DFT results

[r²SCAN] (101)-oriented YV2Al4 surface (space group I4/mmm), 8.2 Å film: surface energy γ = 1.86 J m-2
[HSE06] In2AlN3 (space group R3), neutral Cu_i defect, 24-atom cell: calculated maximum gap around the Fermi energy = 1.354 eV, calculated energy gap between occupied and unoccupied states = 0.000 eV
[AM05] CoNiInSb (space group Pmma) (remark: doubtful: it includes the strain energy of another functional's geometry): formation energy per atom = -0.08 eV atom⁻¹
[GGA-PBEsol] SrSO2 (space group Aea2) (remark: doubtful: the cell and its end members may not have kept one structure): ΔH_mix relative to SrS3 (Aea2) and SrO3 (Aea2) = -600.4 meV atom⁻¹
[HSE06] Pt3Ge2 (space group Cmcm): DOS within ~0.4 eV of E_F = 0.316 states/eV per atom
[GGA-PBEsol] NbRuN (space group P4/nmm): volume = 11.8 A^3/atom
[GGA-PBEsol] NbGaF6 (space group R-3): lattice parameter a = 6.288 Å, c lattice constant = 15.61 Å
[BEEF-vdW] Pt5Al (space group Cmmm), (010) surface, 5.8 Å film: work function Φ = 5.58 eV